Calculated properties

With LDA, we obtain for N6 Nb1 Ta4 V1 [P-6] (2/2 SL) (remark: doubtful: it includes the strain energy of another functional's geometry) a formation energy of -1.51 eV/atom.

Calculations on Al1 N2 Sc1 [P3m1] with PET-OMAD-S (machine-learned potential) yield a formation energy of -1.55 eV/atom.

With vdW-DF, we obtain for Ag1 Li2 Mg1 [P4/mmm] (1/1 SL) (remark: doubtful: it relaxed to a cell whose proportions differ from the given one's by over 8%) a formation energy of -0.18 eV/atom.

Calculations on Ti2TaNbSi2Ge2 [Pmm2] (1 + 1 superlattice) with RPBE (remark: doubtful: it includes the strain energy of another functional's geometry) yield a formation energy of -0.31 eV/atom.

Calculations on C1 Hf1 N1 Zr1 [P4/mmm] with PBE (remark: doubtful: it includes the strain energy of another functional's geometry) yield a formation energy of -1.53 eV/atom.

Calculations on Hf1 N1 Ti1 [Cmmm] (1/1 SL) with PBE yield a formation energy of -1.28 eV/atom.

With PBEsol+D3(BJ), we obtain for Ga1 In1 Sb2 [P3m1] (2/2 SL) (remark: doubtful: it includes the strain energy of another functional's geometry) a formation energy of 0.00 eV/atom.

Calculations on Ag1 Cu2 In1 [P4/mmm] with PBE+D4 yield a formation energy of 0.04 eV/atom.

Calculations on ZrSnGeSiO8 [Pm] (2 + 2 superlattice) with r2SCAN (remark: doubtful: it includes the strain energy of another functional's geometry) yield a formation energy of -2.48 eV/atom.

Calculations on In1 N2 Sc1 [P3m1] (2/2 SL) with PBE (remark: doubtful: it includes the strain energy of another functional's geometry) yield a formation energy of -0.82 eV/atom.

Calculations on LaGe2 [P6/mmm] with LDA yield a formation energy of -0.70 eV/atom.

With r2SCAN, we obtain for Ag2 Bi1 Li4 Sb1 [P-4m2] (3/3 SL) a formation energy of -0.46 eV/atom.